DFT results

Formula  System  Theory  Remark  Barrier-crossing rate constant at 100 °C expressed as log10(k/s⁻¹)  Barrier-crossing rate constant at 200 °C expressed as log10(k/s⁻¹)  Barrier-crossing rate constant at 300 °C expressed as log10(k/s⁻¹)  Barrier-crossing rate constant at 400 °C expressed as log10(k/s⁻¹)
amorphous SiO2 surface with 4.1 OH groups per square nanometer  reaction O-H* + O-SnMe(NMe2)2* → (O)2SnMe(NMe2)* + HNMe2 (later ligand exchange; following O-H* + SnMe(NMe2)3 → O-SnMe(NMe2)2* + HNMe2; the grafted Sn is bonded to one O of the surface), 1.45 nm² cell  transition-state theory on HSE06-D3(BJ)//r²SCAN+rVV10  r2SCAN+rVV10 missed its lab check on barriers; a higher saddle may lie on the way; one patch of a glass that a learned potential made; the products lie above the transition state  6.1  7.3  8.1  8.7